Calculated properties

Task: estimate the PBEsol at r²SCAN's lattice result for the complex formed by an O-on-C substitution and a Mg-on-Si substitution in 4H-silicon carbide (P63mc) (4H polytype, charge -1, Cs symmetry).
Answer: average O–Si bond length over 2 bonds to the defect O 1.777 angstrom